DFT results

orthorhombic Sr2Mg2SiGe (space group #26)
functional: B3LYP
theoretical electronic band gap: 0.89 eV

tetragonal Ca2MgAg4In3 (space group #115)
functional: r2SCAN+rVV10
atomic volume: 23.3 Å³/atom

Na3CrF6 (space group P-31c)
functional: r2SCAN meta-GGA
formation enthalpy: -3.09 eV per atom

CeNiMg3Al (space group Cmcm)
functional: r2SCAN meta-GGA
net magnetization: 0.23 μB/atom

SnGe2SeTe2 (space group P-3m1)
functional: DFT (PBEsol)
atomic volume: 25.9 Å³/atom

trigonal RaAs2O6 (space group #162), +0.8% [1-100] uniaxial strain
functional: PET-MAD-S 1.6 (machine-learned potential)
E_strained − E_unstrained: 0.469 meV atom⁻¹
axial stress under uniaxial loading (tensile positive): 1.361 GPa

tetragonal Pt4Co4Al (space group #139)
functional: DFT (PBEsol)
C44: 152.6 GPa
ν_H: 0.301
v_L (polycrystal): 4.913 km/s
v_t (polycrystal): 2.619 km/s
Θ_D (elastic): 371.0 K

La3ScPt4 (space group P4/mmm), on the lattice of Ca3ScPt4
functional: DFT (PBEsol)
average nearest-neighbor distance ⟨d_NN⟩: 2.899 angstrom
average nearest-neighbor distance at the 14-coordinate La site: 3.178 angstrom

Ni5PbSi (space group P4/mmm)
functional: HSE06 hybrid DFT
theoretical electronic band gap: 0.00 eV

Hf3RhCo4Ir4 (space group P2/m), on the lattice of Ti3RhCo4Ir4
functional: r2SCAN meta-GGA
average nearest-neighbor distance ⟨d_NN⟩: 2.600 angstrom
average nearest-neighbor distance at the 12-coordinate Hf site: 2.664 angstrom

cubic TiPtGe (space group #215)
functional: WC
remark: doubtful: it includes the strain energy of another functional's geometry
energy per atom referenced to the F-43m atomic arrangement: 308.3 meV atom⁻¹

rhombohedral La2PdCuO6 (space group #148)
functional: r2SCAN meta-GGA
atomic volume: 12.2 Å³/atom

Pb3Zn3SeTe5 (space group Cm), on the lattice of Pb3Cd3SeTe5
functional: DFT-LDA
theoretical direct gap E_g,dir: 0.451 eV

monoclinic Hf2Nb2C3 (space group #12)
functional: PET-MAD-S 1.6 (machine-learned potential)
remark: without LO-TO splitting
highest phonon wavenumber at q = 0 (without LO–TO splitting): 651 cm⁻¹

hexagonal MoWC2 (space group #187)
functional: WC
D(E) averaged from about 0.2 eV below to about 0.2 eV above E_F: 0.190 states/eV per atom
mean Fermi velocity ⟨v_F⟩: 5.125 10⁵ m/s

monoclinic C14H24N2NiO15P4 (space group #15), external pressure of 1 GPa
functional: HSE06 hybrid DFT
maximum local spin moment: 1.716 μB

hexagonal Ba4Au4AsPBi2 (space group #187)
functional: DFT (PBEsol)
formation enthalpy: -0.82 eV per atom

RaNiCl6 (space group R-3m)
functional: r2SCANh
atomic volume: 25.1 Å³/atom

CsCd4Bi3 (space group P4/mmm), +2.4% uniaxial strain along [110]
functional: DFT (PBEsol)
D(E) averaged from about 0.2 eV below to about 0.2 eV above E_F: 0.224 states/eV per atom
E_strained − E_unstrained: 0.931 meV atom⁻¹
axial stress under uniaxial loading (tensile positive): 0.420 GPa

Zn2TiO4 (space group P4122)
functional: DFT (PBEsol)
theoretical electronic band gap: 2.31 eV
expt.: Zn2TiO4 (cubic inverse spinel, Fd-3m): optical gap = 3.56 eV (direct Tauc plot, phase assigned within multiphase powder, diffuse reflectance Tauc plot)

orthorhombic MgHg3S2Se2 (space group #42)
functional: PET-OMAD-S (machine-learned potential)
formation enthalpy: -0.46 eV per atom

Cs2NaScCl6 double perovskite (space group Fm-3m), on the lattice of Cs2NaTbCl6
functional: r2SCAN meta-GGA
G_Hill: 9.96 GPa
VRH Young's modulus: 24.36 GPa
C11: 27.83 GPa
C12: 8.06 GPa
C44: 10.01 GPa

orthorhombic MoRu3NiSi7 (space group #25)
functional: r2SCAN meta-GGA
atomic volume: 14.8 Å³/atom

trigonal ScZrTaO6 (space group #163)
functional: SevenNet-0 (machine-learned potential)
remark: without LO-TO splitting
highest phonon wavenumber at q = 0 (without LO–TO splitting): 684 cm⁻¹